r2SCAN+rVV10 predicts that a (10-12)-oriented Ru2 Sc1 surface in P6_3/mmc has a surface energy γ of 2.55 J m⁻².
r²SCAN gives the (101) surface of La2Pt3Ge in Pmm2 a surface energy γ of 1.12 J m⁻².
r²SCAN gives a (101)-oriented Mg12 Nd1 surface in I4/mmm a surface energy γ of 0.82 J m⁻².
r²SCAN gives a (01-12)-oriented Ag3 As1 Se3 surface in R3c a surface energy γ of 0.17 J m⁻².
r²SCAN gives a (001)-oriented Bi1 Er1 O3 surface in Ibca a surface energy γ of 0.64 J m⁻².
r²SCAN predicts that a (013)-oriented Hf1 V1 W1 surface in Imma has a surface energy γ of 2.71 J m⁻².
r2SCAN+rVV10 gives a (110)-oriented As2 Cs3 In1 surface in Ibam a surface energy γ of 0.28 J m⁻².
r2SCAN+rVV10 predicts that the (100) surface of CuAsTe in Pnma has a surface energy γ of 0.50 J m⁻².
r²SCAN gives a (210)-oriented Ga1 Lu1 N2 surface in Pna2_1 a surface energy γ of 1.58 J m⁻².
r²SCAN gives a (-112)-oriented Ce1 Hf3 O8 surface in P-1 a surface energy γ of 1.19 J m⁻².
PBEsol gives a (10-10)-oriented Bi3 Cu1 Zr5 surface in P6_3/mcm a surface energy γ of 1.19 J m⁻².
r²SCAN gives the (010) surface of Cu9Al27As18Se17S in Pmm2 (remark: may be polar) a surface energy γ of 0.73 J m⁻².
r²SCAN gives a (110)-oriented Be1 Se2 Zn1 surface in I-42d a surface energy γ of 0.48 J m⁻².
r²SCAN predicts that a (210)-oriented Cd7 Mg8 Se12 Sr1 Te4 surface in P1 has a surface energy γ of 0.40 J m⁻².
r²SCAN gives a (212)-oriented Ga1 Ni2 Ti2 surface in P4_2/mnm (NSP calculation) a surface energy γ of 2.04 J m⁻².
r²SCAN predicts that the (0001) surface of Zr5Si3B in P63/mcm has a surface energy γ of 1.95 J m⁻².
r²SCAN predicts that the (102) surface of La2O2Te in I4/mmm has a surface energy γ of 0.77 J m⁻².
r²SCAN predicts that a (100)-oriented Mg8 Sn1 surface in I4/mmm has a surface energy γ of 0.69 J m⁻².
r²SCAN gives the (210) surface of LiCu2Si in Fm-3m a surface energy γ of 1.33 J m⁻².
r²SCAN predicts that the (121) surface of LiScSiO4 in Pnma has a surface energy γ of 1.27 J m⁻².
r²SCAN gives the (21-31) surface of Y6TeO12 in R-3 a surface energy γ of 1.18 J m⁻².
r²SCAN gives a (0001)-oriented Co1 Cu1 surface in R-3m a surface energy γ of 1.68 J m⁻².
r²SCAN gives a (010)-oriented Cu3 La3 Pd2 surface in Cmcm a surface energy γ of 0.92 J m⁻².
r²SCAN predicts that a (10-11)-oriented Ge3 Se2 Te1 surface in P3m1 has a surface energy γ of 0.32 J m⁻².